First-principles data

* wurtzite boron arsenide: DFT (LDA) harmonic mean of the directional hole effective masses 0.296 m_e
* Ge2Sc2Te5 [P-3m1, trigonal], ε_[0001] = -3.6%, uniaxial: GLLB-SC harmonic mean of the directional hole effective masses 0.240 m_e
* WMo3SSe7, sheet: DFT (r2SCAN) harmonic mean of the directional hole effective masses 0.544 m_e
* Mg3P4Zn3 [P-43m, cubic]: DFT-PBE harmonic mean of the directional hole effective masses 0.241 m_e
* InGa2AlAs4 [Pm], +2.4% uniaxial strain along [010]: DFT-PBEsol harmonic mean of the directional hole effective masses 0.075 m_e, elastic strain energy 3.953 meV atom⁻¹, uniaxial tensile stress (negative in compression) 2.219 GPa
* LaO4ScZn [I4mm, tetragonal]: DFT (r2SCAN) harmonic mean of the directional hole effective masses 0.718 m_e
* AlN2Sc [P4/mmm, tetragonal], -0.8% biaxial strain parallel to (110): DFT (LDA) harmonic mean of the directional hole effective masses 0.245 m_e, elastic strain energy 1.983 meV atom⁻¹, mean in-plane normal stress in the tension-positive convention -4.176 GPa
* Mo2SSe2Te5W2 [Cm, monoclinic], -1.2% biaxial strain parallel to (100): rVV10 harmonic mean of the directional hole effective masses 1.762 m_e, elastic strain energy 3.550 meV atom⁻¹, mean in-plane normal stress in the tension-positive convention -1.992 GPa
* Mg3N2O8 [P21/c, monoclinic], ε_[001] = -1%, uniaxial: PBE+D3 (remark: doubtful) harmonic mean of the directional hole effective masses 6.754 m_e
* rock salt magnesium selenide [Fm-3m, cubic]: DFT-PBE harmonic mean of the directional hole effective masses 0.347 m_e
* BCdNaO3 [C2/c, monoclinic], lattice fixed to that of NaMgBO3: DFT (r2SCAN) harmonic mean of the directional hole effective masses 1.358 m_e
* Ga2In3P5 [I-4m2, tetragonal]: LAK harmonic mean of the directional hole effective masses 0.242 m_e
* SeTe2Zn3 [I-4m2, tetragonal], ε_[001] = +2.4%, uniaxial: rev-vdW-DF2 harmonic mean of the directional hole effective masses 0.174 m_e
* WMoTe4 [C2/m]: TASK (remark: doubtful) harmonic mean of the directional hole effective masses 0.592 m_e
* CdGeO6SnZn [R3, rhombohedral], shear strain of +3.6% between the [0001] and [1-100] directions: DFT-PBEsol (remark: doubtful) harmonic mean of the directional hole effective masses 2.344 m_e
* O9Pb3Sn2Zr [Pmm2, orthorhombic]: DFT-PBE (remark: doubtful) harmonic mean of the directional hole effective masses 1.734 m_e